- CeLuO3 (Pnma): r²SCAN+U CBM effective mass 11.00 mₑ